{"compound": "GeSi₂As₃", "space_group": "C2/m", "method": "HSE06 with spin–orbit coupling", "undoped carriers of each sign (600 K) [per cm³]": 5.3e+14, "undoped carriers of each sign (900 K) [per cm³]": 5.2e+16}
{"compound": "Ga2SiTe", "space_group": "I-42d", "method": "HSE06 with spin–orbit coupling", "undoped carriers of each sign (900 K) [per cm³]": 2.5e+16}